Task: estimate the HSE06 result for Ag_C in diamond (carbon) (charge -1, spin 1, about C3v symmetry, nucleus: C with 3 C at 1.47 to 1.50 Å and 1 Ag at 1.90 Å, 1.9 Å from the atom with the most spin, mean of 3 alike).
Answer: ¹³C hyperfine A-tensor eigenvalue closest to zero 6.32 MHz, principal ¹³C hyperfine coupling constant of intermediate magnitude 7.65 MHz, largest-magnitude principal value of the ¹³C hyperfine tensor 73.0 MHz and core polarisation term of the ¹³C isotropic HFCC -27.1 MHz

Task: estimate the HSE06 result for Be_Si in zinc-blende carborundum (3C polytype, charge 0, spin 1, about C2v symmetry, nucleus: C with 1 Be at 1.79 Å and 3 Si at 1.86 to 1.87 Å, 3.16 Å from the atom with the most spin, mean of 2 alike).
Answer: ¹³C hyperfine A-tensor eigenvalue closest to zero 4.38 MHz, principal ¹³C hyperfine coupling constant of intermediate magnitude 7.48 MHz, largest-magnitude principal value of the ¹³C hyperfine tensor 21.5 MHz and core polarisation term of the ¹³C isotropic HFCC -7.48 MHz